First-principles data

formula & symmetry & system & method & remark & result \\
\hline
LaPdNiP$_{2}$ & I-4m2, tetragonal & - & WC & - & N(E) within ~0.2 eV of E$_{F}$ 0.351 states/eV per atom \\
TiNb2Pt & P42/mmc & - & PET-OMat-S (machine-learned potential) & - & lowest zone-center optical phonon frequency (negative if imaginary) 100.9 cm^-1 \\
ordered Sc$_{0.75}$In$_{0.25}$N & I4/mmm, tetragonal & P = 4.5 GPa & PBEsol & - & lowest zone-center optical phonon frequency (negative if imaginary) 172.3 cm^-1; lattice thermal conductivity at 300 K, averaged over x, y and z 19.74 W m-1 K-1; phonon thermal conductivity κ$_{ph}$ in the plane normal to c at 300 K 20.84 W m-1 K-1; c-axis lattice thermal conductivity at 300 K 17.55 W m-1 K-1; κ$_{l}$,avg (300 K, no isotope scattering) 19.77 W m-1 K-1 \\
Zr2AlIn & Pmmm & - & HISS & - & bulk modulus B 110 GPa \\
ordered SnS$_{0.375}$Se$_{0.5}$Te$_{0.125}$ & R3m, rhombohedral & - & r2SCAN & doubtful: the gap is so narrow that the bands may be inverted & average electron effective mass 0.14 m₀ \\
MoIr$_{3}$ & P6$_{3}$/mmc, hexagonal & - & HSE06 & without LO-TO splitting & ω$_{max}$(Γ) 216 cm^-1 \\
barium thioaluminate & Cccm, orthorhombic & - & PBEsol & - & V/N 24.8 Å^3/atom \\
B$_{4}$AlSb$_{3}$As$_{2}$ & Imm2, orthorhombic & +2.25% axial strain along [001] at fixed cross-section & r2SCAN & without LO-TO splitting & ω$_{max}$(Γ) 595 cm^-1 \\